{"formula": "MgYPdAu", "sg": "F4̄3m", "xc": "PET-OMAD-S (machine-learned potential)", "Hill-averaged shear modulus G_H [GPa]": 20.63, "VRH Young's modulus [GPa]": 57.57, "C11 [GPa]": 121.0, "C12 [GPa]": 77.28, "C44 [GPa]": 19.83, "polycrystalline Poisson's ratio ν (Hill average)": 0.396}
{"formula": "MgI₂", "sg": "R3̄m", "case": "sheet, 2 layers", "xc": "MS1", "electron affinity (EA) [eV]": 2.4}
{"formula": "stannite Cu2CdSnSe4", "sg": "I-42m", "case": "Cr substituting for Cu, 1 in 10", "xc": "DFT-LDA", "remark": "doubtful: the moment doesn't fit the electron count, so bands are partly filled on this k-mesh", "net μ_spin per cell [μB]": 4.251, "largest atomic spin magnetic moment [μB]": 3.425}
{"formula": "Cs₂I₃BrF₂", "sg": "I4mm", "xc": "r2SCAN+rVV10", "hole eff. mass (directional harmonic avg.) [m_e]": 1.341, "enthalpy of mixing ΔH_mix from the P4/mmm end members CsI₂F and CsBr₂F [meV atom⁻¹]": -22.43}
{"formula": "Ag₂Cu₃F₈", "sg": "C2/m", "xc": "optPBE-vdW", "remark": "doubtful: the gap is so narrow that the bands may be crossed or inverted", "computed bandgap [eV]": 0.0}
{"formula": "Ca₄MgAg₃", "sg": "P4/mmm", "xc": "hybrid DFT (HSE06)", "mean density of states in a window of roughly ±0.4 eV centred on E_F [states/eV per atom]": 0.633}
{"formula": "ZnB₂C₈N₈", "case": "sheet", "xc": "GAM", "ionization energy [eV]": 9.7}
{"formula": "HfZrVS6", "sg": "R3", "case": "sheet, 1 layer", "xc": "r2SCAN+D3(BJ)", "mean NN distance [Å]": 2.445, "distance between the outermost atomic planes [Å]": 2.856, "cell length a [Å]": 6.143}
{"formula": "GeCu₂O₄", "sg": "C2/c", "case": "fluorine dopant on an oxygen site (F_{O}), 1 in 16", "xc": "mBEEF", "remark": "doubtful: it includes the strain energy of another functional's geometry", "substitutional energy [eV]": -0.3}
{"formula": "NaH₃N₂C₂O₃", "sg": "P2₁/m", "case": "arsenic dopant on an oxygen site (As_{O}) (site 1 of 3), 1 in 12", "xc": "HISS", "computed largest eigenvalue gap in the neighborhood of the Fermi level [eV]": 1.943, "computed E_LUMO − E_HOMO [eV]": 1.943, "net μ_spin per cell [μB]": 1, "largest atomic spin magnetic moment [μB]": 0.248}
{"formula": "(110) BaAg₃Sb₂ surface", "sg": "C2/m", "case": "13.2 Å film", "xc": "mBEEF", "mean density of states in a window of roughly ±0.2 eV centred on E_F [states/eV per atom]": 0.193}
{"formula": "MnP-type MoAs", "sg": "Pnma", "xc": "optPBE-vdW", "atomic volume [Å^3/atom]": 17}
{"formula": "HfZrTi₄N₆", "sg": "P3m1", "case": "fluorine dopant on a nitrogen site (F_{N}) (site 2 of 6), 1 in 24", "xc": "SevenNet-0 (machine-learned potential)", "substitutional energy [eV]": 0.3}
{"formula": "Cs2CaCl2I2", "sg": "I4/mmm", "xc": "DFT (r2SCAN)", "atomic volume [Å^3/atom]": 41}
{"formula": "SrPd₃P", "sg": "Pm", "case": "carbon dopant on a phosphorus site (C_{P}), 1 in 6", "xc": "DFT (PBEsol)", "mean density of states in a window of roughly ±0.4 eV centred on E_F [states/eV per atom]": 0.403}
{"formula": "Ru₅Pt₇", "sg": "Cm", "xc": "HSE03", "mean density of states in a window of roughly ±0.4 eV centred on E_F [states/eV per atom]": 0.797}